Calculated properties

DFT (r2SCAN) gives CoHfSi3(100) (Cmmm) (slab thickness = 5.7 Å) a work function Φ of 4.77 eV.
optPBE-vdW gives tetragonal AgCs2F4 a DOS near EF (about ±0.2 eV) of 0.453 states/eV per atom.
r2SCAN+SOC predicts that an In dopant on a Ti site in anti-rutile NTi2 (1/16 substitution) has a ΔE_sub of 3.79 eV.
HISS gives AuV(100) (P2_1/m) (slab thickness = 5.5 Å) a work function Φ of 4.11 eV.